Calculated properties

| Formula | Space group | Case | Method | Remark | Energy relative to the Cm order with 46% unlike pairs [meV/atom] |
|---|---|---|---|---|---|
| ordered Hg0.4Zn0.6Se0.4S0.2Te0.4 | P1 | P1 order with 59% unlike pairs | PBE0 | doubtful: it includes the strain energy of another functional's geometry | 1.443 |
| Mg2CuInSe4 | P1 | P1 order with 50% unlike pairs | HSE06 | doubtful: it includes the strain energy of another functional's geometry | 9.001 |